Formula, Symmetry, Case, observed, Functional, Remark, Result
chalcopyrite zinc silicon diphosphide, -, -, band gap 2.1 eV (chalcopyrite), LMBJ, -, calculated max. energy gap near EF 2.023 eV; calculated gap between the highest occupied and lowest unoccupied levels 2.023 eV
rhombohedral KLuO₂, R3̄m, "neutral vacancy on the Lu sublattice, 28-atom cell", -, DFT (PBEsol), -, calculated max. energy gap near EF 4.007 eV; calculated gap between the highest occupied and lowest unoccupied levels 0.000 eV
AgAlO2, Pna21, "Li substituting for Ag, 1 in 8", "undoped AgAlO2 (orthorhombic β, Pna21): band gap 2.95 eV", DSH, -, calculated max. energy gap near EF 3.930 eV; calculated gap between the highest occupied and lowest unoccupied levels 3.930 eV
titanium(IV) oxide(B), -, "P substitutional on O (site 2 of 4), 1 in 24", "undoped TiO2 (bronze, TiO2(B), C2/m): band gap 3.15 eV", hybrid DFT (HSE06), -, calculated max. energy gap near EF 1.681 eV; calculated gap between the highest occupied and lowest unoccupied levels 1.681 eV; cell spin magnetic moment 1 μ_B; largest single-site spin moment (m_max) 0.376 μ_B
α-divanadium pentoxide, Pmmn, -, band gap 2.34 eV, hybrid DFT (HSE06), -, calculated max. energy gap near EF 3.233 eV; calculated gap between the highest occupied and lowest unoccupied levels 3.233 eV
monoclinic Hf₂S₇SeSn₂, Pm, -, -, HSE06+D3(BJ), -, calculated max. energy gap near EF 0.867 eV; calculated gap between the highest occupied and lowest unoccupied levels 0.867 eV
Se₈Ti₃Zr, -, "neutral vacancy on the Se sublattice (next to 2 Ti and 1 Zr) in a sheet, 36-atom cell", -, hybrid DFT (HSE06), "doubtful: a hybrid seldom loses a moment, so this one has probably kept a false state from its start", calculated max. energy gap near EF 0.446 eV; cell spin magnetic moment 0.000 μ_B; largest single-site spin moment (m_max) 0.412 μ_B
trigonal InSiTe₃, P3̄1m, -, -, r2SCANh, -, calculated max. energy gap near EF 1.037 eV; calculated gap between the highest occupied and lowest unoccupied levels 1.037 eV